Simulation summary

According to r²SCAN+rVV10, a MgTe₂(110)/rhombohedral BaTiO₃(112̄0) junction has an interfacial work of separation of 0.982 J/m², a closest atomic contact across the interface of 1.94 Å and an interface dipole (ID) of 1.17 eV.
According to r²SCAN+rVV10, a Pt(111)/Ti₉Se₂(010) junction has an interfacial work of separation of 3.97 J/m², a closest atomic contact across the interface of 2.46 Å and a contact potential difference V_CPD of 1.72 eV.
According to r²SCAN+rVV10, a TiN(100)/Al₄C₃(0001) junction has a closest atomic contact across the interface of 2.06 Å and an interface dipole (ID) of -0.223 eV.
At the r²SCAN+rVV10 level, a WC(101̄0)/TiN(100) junction shows an interfacial work of separation of 2.28 J/m², a closest atomic contact across the interface of 2.14 Å and a contact potential difference V_CPD of 2.78 eV.
At the r²SCAN+U level, NiTeO4 (P21/c) shows a net spin moment of 0.00 μB per atom.
According to r²SCAN, FeSi₂ (#64) has a bulk modulus of 197 GPa. As measured, FeSi2 (Cmce) has a bulk modulus of 243.5 GPa.
According to r²SCAN+rVV10, a SrWO₄(112)/KPrTe₂(0001) junction has an interfacial work of separation of 0.308 J/m², a closest atomic contact across the interface of 2.51 Å and an interface dipole (ID) of 0.368 eV.
At the HSE06 with r²SCAN's spin-orbit shift level, 1L-LaOCl/1L-PtS₂ shows a computed bandgap of PtS₂ of 2.62 eV and a computed bandgap of LaOCl of 5.90 eV.
At the r²SCAN+rVV10 with HSE06 band edges level, rhombohedral Ga₂O₃(011̄2) covered by monoclinic MoO₂(101̄) (remark: this method failed a lab check: a barrier's change between two metals on one substrate) shows a φ_Bn of 0.395 eV and a φ_Bp of 4.24 eV.
According to r²SCAN+rVV10, P4mm BaTiO3(100) on Fm-3m PbS(110) has an interfacial work of separation of 0.888 J/m², a closest atomic contact across the interface of 2.49 Å and an interface dipole (ID) of 0.303 eV.
According to r²SCAN+rVV10, a LuIr₂(110)/MgSiN₂(010) junction (remark: this method failed a lab check: work of separation) has an interfacial work of separation of 2.34 J/m².
At the r²SCAN+rVV10 level, a tetragonal PbTiO₃(100)/La₂O₂Se(011̄1) junction shows an interfacial work of separation of 1.50 J/m², a closest atomic contact across the interface of 1.95 Å and an interface dipole (ID) of 0.474 eV.
According to r²SCAN+rVV10, a Li₂Te(110)/monoclinic Ga₂O₃(100) junction has an interfacial work of separation of 0.336 J/m², a closest atomic contact across the interface of 2.00 Å and an interface dipole (ID) of 0.647 eV.
At the r²SCAN+rVV10 level, a monoclinic MoO₂(101̄)/Nb₅Si₃(101) junction shows an interfacial work of separation of 3.19 J/m², a closest atomic contact across the interface of 2.02 Å and a contact potential difference V_CPD of 2.36 eV.
At the r²SCAN+rVV10 level, Bi₅MgLa₃ (#193) shows a G-modulus of 17 GPa and an E-modulus of 46 GPa.
At the r²SCAN+rVV10 level, a rhombohedral MoS₂(0001)/SiGe(110) junction shows an interfacial work of separation of 0.286 J/m², a closest atomic contact across the interface of 3.28 Å and an interface dipole (ID) of 0.146 eV.
According to r²SCAN+rVV10, an Au(111)/LiB₃O₅(100) junction (remark: this method failed a lab check: work of separation) has an interfacial work of separation of 0.365 J/m².
According to r²SCAN+rVV10 with HSE06 band edges, SrS₂(100) on a SrCuAs(0001) substrate, lattice match 3 has a valence band offset (SrS₂ relative to SrCuAs) of -1.60 eV and a conduction band offset (SrS₂ relative to SrCuAs) of 0.247 eV.
At the HSE06 + SOC level, the GeSn (Sn content 12.5%)/Si₀.₇₁₈₇₅Ge₀.₁₈₇₅Sn₀.₀₉₃₇₅ heterojunction grown on Ge₀.₉Sn₀.₁(001) shows a conduction band offset (Si₀.₇₁₈₇₅Ge₀.₁₈₇₅Sn₀.₀₉₃₇₅ relative to Ge₀.₈₇₅Sn₀.₁₂₅) of -0.275 eV, a valence band offset (Ge₀.₈₇₅Sn₀.₁₂₅ relative to Si₀.₇₁₈₇₅Ge₀.₁₈₇₅Sn₀.₀₉₃₇₅) of 0.386 eV and a computed bandgap of Ge₀.₈₇₅Sn₀.₁₂₅ of 0.280 eV.
According to r²SCAN+rVV10, the interface between Ni(001) and orthorhombic perovskite-structured SrHfO₃(001) has an interfacial distance of 1.47 Å.
At the r²SCAN level, ordered Ba₀.₅Sr₀.₅Pb₃ (101̄1) (#166) shows a work function φ of 2.83 eV.
At the r²SCAN+rVV10 level, P-62m TaN(10-11) on Pm-3m LaSn3(100) shows an interfacial work of separation of 2.10 J/m², a closest atomic contact across the interface of 2.36 Å and a contact potential difference V_CPD of 0.679 eV.
At the r²SCAN with hybrid band edges level, a Hf₀.₈Ho₀.₂O₁.₆₃N₀.₁₈ gate dielectric on GaN (remark: a learned potential made the glass; this method failed a lab check: barrier for electrons; 4f levels left out) shows a conduction-band offset ΔE_c (barrier for electrons) of 1.69 eV.
At the r²SCAN+rVV10 level, monolayer HfS2 on VTe2 shows an unrelaxed work of adhesion of 0.296 J/m², an interlayer distance of 3.35 Å, a work function Φ of the contact of 4.83 eV and a vacuum level shift on adding the 2D layer of 0.338 eV.
According to r²SCAN+rVV10, two-layer ZrTiTe₄ (remark: this method failed a lab check: work of separation) has a work of adhesion of 0.341 J/m².
At the r²SCAN+rVV10 level, a Pt₂Si₃(0001)/Ni₃Sn₄(100) junction, lattice match 4 shows a closest atomic contact across the interface of 2.20 Å and a contact potential difference V_CPD of 0.169 eV.
At the r²SCAN+rVV10 level, P21/m MoTe2(001) on I41/amd LuVO4(100) shows a closest atomic contact across the interface of 3.27 Å and an interface dipole (ID) of -0.427 eV.
According to r²SCAN+rVV10 with HSE06 band edges, MgF₂(100) on a trigonal GeO₂(101̄1) substrate has a valence band offset (MgF₂ relative to GeO₂) of -1.55 eV and a conduction band offset (MgF₂ relative to GeO₂) of 2.65 eV.
According to r²SCAN+rVV10, an InS(100)/InSe(0001) (P6₃/mmc) junction has an interfacial work of separation of 0.115 J/m², a closest atomic contact across the interface of 3.50 Å and an interface dipole (ID) of -0.0288 eV.
At the r²SCAN+rVV10 with HSE06 band edges level, SiGe(110) on a CdZnTe₂(100) [zincblende (110)] substrate shows a valence band offset (SiGe relative to CdZnTe₂) of 0.873 eV and a conduction band offset (SiGe relative to CdZnTe₂) of 0.352 eV.
At the r²SCAN+rVV10 level, monolayer α-In₂Se₃ (octahedral In down) on a Td-MoTe₂ electrode shows an unrelaxed work of adhesion of 0.276 J/m², an interlayer distance of 3.28 Å, a work function Φ of the contact of 4.72 eV and a vacuum level shift on adding the 2D layer of -0.797 eV.
At the r²SCAN+rVV10 level, a V₂C(111)/Cu(100) junction, lattice match 4 shows an interfacial work of separation of 3.49 J/m², a closest atomic contact across the interface of 2.08 Å and a contact potential difference V_CPD of -0.827 eV.